[transition-state theory on rev-vdW-DF2//r2SCAN+rVV10] disordered RuO2 adlayer on Ru(0001) with surface OH coverage of 3.8 per nm² (model of native RuOx on Ru), reaction O-H* + Hf(NMe2)4 → O-Hf(NMe2)3* + HNMe2 (Hf(NMe2)4 = tetrakis(dimethylamido)hafnium) at a full inhibitor layer of acetylacetone (enol) (bound by Hacac + OH* → C5H7O2* + H2O; 2.5 per nm²), 1.57 nm² supercell, gas pressure 10 Pa (remark: not checked against measurements; an upper limit; assumes that the by-product leaves freely; its electronic state is in doubt; one patch of a glass that a learned potential made; the final products' energy is unknown; with estimated vibrations): log10 of net reaction events per site per second at 150 °C, disregarding competing reactions = 1.6, log10 of net reaction events per site per second at 250 °C, disregarding competing reactions = 0.5, log10 of net reaction events per site per second at 350 °C, disregarding competing reactions = -0.3
[r2SCAN+rVV10] a-InGaZnO4 slab with 6.9 surface OH per nm², reaction Ru(dmbd)(CO)3 → RuC9H10O3* (in which its C bonds to the surface's O; Ru(dmbd)(CO)3 = tricarbonyl(2,3-dimethylbutadiene)ruthenium), surface cell area 1.16 nm² (remark: this method missed its lab check on barriers; one patch of a glass that a learned potential made; the slab has a lower form): surface reaction barrier starting from the adsorbed state = 0.95 eV, transition-state energy relative to the separated reactants = 0.02 eV
[transition-state theory on HSE06-D3(BJ)//r2SCAN+rVV10] OH-terminated a-MoO3 (4.1 OH/nm²) as a model for molybdenum native oxide, reaction O-H* + Ru(tmm)(CO)3 → O-Ru(CO)3(tmm·H)* (Ru(tmm)(CO)3 = tricarbonyl(trimethylenemethane)ruthenium) at a full inhibitor layer of butylphosphonic acid (bound by BuPO3H2 + OH* → PC4H10O3* + H2O; 3.4 per nm²), less one molecule per cell,, 1.46 nm² supercell, gas pressure 10 Pa (remark: not checked against measurements; a structure isn't fully relaxed; from a constrained structure, not a true saddle; one patch of a glass that a learned potential made; the product can fall back, so it assumes a further step that takes 1 s; the reference layer relaxed to a lower form; with estimated vibrations): log10 of net reaction events per site per second at 150 °C, disregarding competing reactions = -27.0, log10 of net reaction events per site per second at 250 °C, disregarding competing reactions = -24.4, log10 of net reaction events per site per second at 350 °C, disregarding competing reactions = -22.6
[transition-state theory on optB88-vdW//r2SCAN+rVV10] a-SiO2 slab with 4.1 surface OH per nm², bis(ethylcyclopentadienyl)ruthenium adsorbed on a full inhibitor layer of (dimethylamino)dimethyl(3,3,3-trifluoropropyl)silane (bound by SiMe2(C2H4CF3)(NMe2) + H* → SiC5H10F3* + C2H7N; 2.1 per nm²), 1.45 nm² supercell, gas pressure 10 Pa (remark: not checked against measurements; one patch of a glass that a learned potential made; the slab has a lower form; with estimated vibrations): log10(equilibrium coverage) of the molecularly adsorbed species at 250 °C, as a fraction of sites and with reactions neglected = -4.7
[transition-state theory on optB88-vdW//r2SCAN+rVV10] Ru(0001) with O adatoms occupying 25% of the hcp hollow sites in a (2×2) array, reaction C3H9Si* → CH3* + C2H6Si* at a full inhibitor layer of (dimethylamino)trimethylsilane (bound by SiMe3(NMe2) → SiC3H9* + C2H6N*; 1.1 per nm²), surface cell area 1.76 nm² (remark: r2SCAN+rVV10 missed its lab check on layers' densities and losses; the products may lie far above their lowest places; with estimated vibrations): decadic logarithm of the reverse reaction rate constant, k in s⁻¹, at 250 °C = 11.9
[transition-state theory on r2SCAN+rVV10] amorphous TiO2 with 4.1 OH per nm², reaction O-[C3H9Si]* + TiCl4 → O-TiCl3* + [C3H9Si]Cl at a full inhibitor layer of (dimethylamino)trimethylsilane (bound by SiMe3(NMe2) + H* → SiC3H9* + C2H7N; 3.4 per nm²), 1.46 nm² cell, gas at 10 Pa (remark: not checked against measurements; one patch of a glass that a learned potential made; with estimated vibrations): activation energy of the reaction from the adsorbed state, from the local Arrhenius slope at 250 °C = 1.51 eV, log10 of the prefactor of the reaction from the adsorbed state in s⁻¹ at 250 °C = 13.1, log k (base 10, k in s⁻¹) for the surface reaction from the adsorbed state at 250 °C = -1.5, decadic logarithm of the reverse reaction rate constant, k in s⁻¹, at 250 °C = 1.0, base-10 logarithm of the reactive sticking coefficient, 250 °C = -9.3
[RPBE//r2SCAN+rVV10] W-terminated WC(0001), bare, reaction HfCp(NMe2)3 → Hf(C5H5)(NMe2)2* + NMe2* (HfCp(NMe2)3 = (cyclopentadienyl)tris(dimethylamido)hafnium), surface cell area 0.88 nm² (remark: r2SCAN+rVV10 missed its lab check on barriers; crowded by its periodic images): surface reaction barrier starting from the adsorbed state = 0.97 eV, transition-state energy relative to the separated reactants = 1.35 eV
[ωB97M-V//r2SCAN+rVV10] a-HfO2 slab with 6.7 surface OH per nm², reaction O-H* + HfCl4 → O-HfCl3* + HCl at a full inhibitor layer of isopropanol (bound by iPrOH + OH* → C3H7O* + H2O; 5.0 per nm²), surface cell area 1.19 nm² (remark: not checked against measurements; includes a rearrangement of the surface; one patch of a glass that a learned potential made; other bonds change too): ΔE_rxn (separated reactants → adsorbed products) = -0.85 eV, reaction energy between isolated reactants and isolated products = -0.52 eV
[optB88-vdW//r2SCAN+rVV10] bare C54-TiSi2(001) slab, reaction C5H4N* + H2 → pyridine + H* at a full inhibitor layer of pyridine (bound by pyridine → C5H4N* + H*; 3.8 per nm²), surface cell area 1.57 nm² (remark: r2SCAN+rVV10 missed its lab check on layers' densities and losses; a higher saddle may lie on the way; other bonds change too; the slab has a lower form): surface reaction barrier starting from the adsorbed state = 1.34 eV, transition-state energy relative to the separated reactants = 1.24 eV
[transition-state theory on rev-vdW-DF2//r2SCAN+rVV10] clean (111) facet of Cu, reaction HfCl4 → HfCl3* + Cl* at a full inhibitor layer of benzoic acid (bound by PhCOOH → C7H5O2* + ½ H2; 5.4 per nm²), less one molecule per cell,, 1.48 nm² supercell, gas pressure 10 Pa (remark: not checked against measurements; from a constrained structure, not a true saddle; the inhibitors move aside, over an unknown barrier; the product can fall back, so it assumes a further step that takes 1 s; the top may be a constrained point on the way into the layer; with estimated vibrations): log10 of net reaction events per site per second at 150 °C, disregarding competing reactions = -14.8, log10 of net reaction events per site per second at 250 °C, disregarding competing reactions = -14.2, log10 of net reaction events per site per second at 350 °C, disregarding competing reactions = -13.9
[transition-state theory on HSE06-D3(BJ)//r2SCAN+rVV10] amorphous Al2O3 with 7.2 F per nm², reaction [C6H6N]H* + Ru(EtCp)2 → [C6H6N]Ru(EtCp)* + EtCpH (Ru(EtCp)2 = bis(ethylcyclopentadienyl)ruthenium) at a full inhibitor layer of aniline (bound by aniline → aniline*; 0.9 per nm²), 1.11 nm² cell, gas at 10 Pa (remark: not checked against measurements; one patch of a glass that a learned potential made; the separated products may be too high; the slab has a lower form; with estimated vibrations): Arrhenius desorption energy E_des of the gaseous product, T = 250 °C = 0.90 eV, base-10 logarithm of the product desorption rate constant in s⁻¹ at 250 °C = 9.4
[transition-state theory on rev-vdW-DF2//r2SCAN+rVV10] clean (110) facet of Mo, reaction Si(NCO)4 → Si(NCO)3* + NCO* at a full inhibitor layer of aniline (bound by aniline → C6H6N* + ½ H2; 2.6 per nm²), 1.54 nm² supercell, gas pressure 10 Pa (remark: not checked against measurements; an unconfirmed saddle; the product can fall back, so it assumes a further step that takes 1 s; with estimated vibrations): log10 of net reaction events per site per second at 150 °C, disregarding competing reactions = -24.7, log10 of net reaction events per site per second at 250 °C, disregarding competing reactions = -23.8, log10 of net reaction events per site per second at 350 °C, disregarding competing reactions = -23.1
[ωB97M-V//r2SCAN+rVV10] amorphous Si3N4 with 4.3 F and 4.3 NH per nm², reaction Hf(NEtMe)4 → Hf(NEtMe)3* + NEtMe* (opening one of the surface's Si-N bonds; Hf(NEtMe)4 = tetrakis(ethylmethylamido)hafnium), 1.16 nm² cell (remark: not checked against measurements; its edge-sharing tetrahedra may be unusually reactive; one patch of a glass that a learned potential made; the slab has a lower form): ΔE_rxn (separated reactants → adsorbed products) = -1.63 eV
[r2SCAN+rVV10] bare TiN(100), reaction [C4H11O3Si]* + Mo(CO)6 → [C4H11O3Si]Mo(CO)5* + CO at a full inhibitor layer of butyltrihydroxysilane (bound by Si(nBu)(OH)3 → SiC4H11O3* + ½ H2; 5.6 per nm²), less one molecule per cell,, 1.78 nm² cell (remark: not checked against measurements): ΔE_rxn (separated reactants → adsorbed products) = 1.21 eV
[transition-state theory on r2SCAN+rVV10] Si0.5Ge0.5(100) with Si–Ge dimers each carrying OH on the Si and H on the Ge, the OH alternating sides along the row, MoCl5 adsorbed on a full inhibitor layer of (dimethylamino)trimethylsilane (bound by SiMe3(NMe2) + H* → SiC3H9* + C2H7N; 3.3 per nm²), 1.22 nm² supercell, gas pressure 10 Pa (remark: not checked against measurements; one random arrangement of the alloy; with estimated vibrations): log10(equilibrium coverage) of the molecularly adsorbed species at 400 °C, as a fraction of sites and with reactions neglected = -8.0
[transition-state theory on rev-vdW-DF2//r2SCAN+rVV10] clean (110) facet of W, reaction HfCl4 → HfCl3* + Cl* at a full inhibitor layer of imidazole (bound by imidazole → C3H3N2* + ½ H2; 6.1 per nm²), 1.48 nm² supercell, gas pressure 10 Pa (remark: not checked against measurements; the inhibitors move aside, over an unknown barrier; with estimated vibrations): log k (base 10, k in s⁻¹) for the surface reaction from the adsorbed state at 250 °C = -3.0
[r2SCAN+rVV10] clean (110) surface of NiAl, reaction Hf(OtBu)4 → C16H35HfO4* + H* (by C-H scission; Hf(OtBu)4 = tetrakis(tert-butoxo)hafnium), surface cell area 0.92 nm² (remark: not checked against measurements): ΔE_rxn (separated reactants → adsorbed products) = -1.38 eV
[transition-state theory on rev-vdW-DF2//r2SCAN+rVV10] hydrogen-terminated silicon (110) surface with one H atom on each topmost Si, HfCl4 adsorbed, 1.25 nm² supercell, gas pressure 10 Pa (remark: not checked against measurements): log10(equilibrium coverage) of the molecularly adsorbed species at 250 °C, as a fraction of sites and with reactions neglected = -9.6
[rev-vdW-DF2//r2SCAN+rVV10] clean (111) facet of Rh, reaction RuO4 → RuO3* + O*, surface cell area 0.99 nm² (remark: r2SCAN+rVV10 missed its lab check on barriers; a higher saddle may lie on the way; a lower path may exist; its electronic state is in doubt; r2SCAN+rVV10's magnetism here may be an artefact): transition-state energy relative to the separated reactants = -2.75 eV
[rev-vdW-DF2//r2SCAN+rVV10] hydroxyl-covered hexagonal La2O3(0001) (OH coverage 10.0 nm⁻²), HfCl4 adsorbed on a full inhibitor layer of aniline (bound by aniline + OH* → C6H6N* + H2O; 3.3 per nm²), surface cell area 1.20 nm² (remark: not checked against measurements; the slab has a lower form; the surface has many forms, and lower ones may exist): adsorption energy for molecular (undissociated) adsorption, negative if favorable = -0.53 eV
[HSE06-D3(BJ)//r2SCAN+rVV10] Cu2O(100) with 5.6 bridging OH per nm² (a model of copper's native oxide), carrying the product of O-H* + Mo(NMe2)4 → O-Mo(NMe2)3* + HNMe2, reaction Mo(NMe2)3* + H2 → MoH(NMe2)2* + HNMe2, surface cell area 1.43 nm² (remark: not checked against measurements; a structure isn't fully relaxed): reaction energy between isolated reactants and isolated products = 0.79 eV, desorption energy E_des of the gas-phase product = 0.86 eV
[transition-state theory on optB88-vdW//r2SCAN+rVV10] hydroxylated (0001) surface of wurtzite ZnO with 5.6 bridging OH groups per nm², tricarbonyl(trimethylenemethane)ruthenium adsorbed on a full inhibitor layer of (dimethylamino)trimethylsilane (bound by SiMe3(NMe2) + H* → SiC3H9* + C2H7N; 2.8 per nm²), surface cell area 1.44 nm² (remark: not checked against measurements; the polar slab has an unscreened field; with estimated vibrations): log10 of the first-order rate constant for molecular desorption in s⁻¹ at 150 °C = 12.9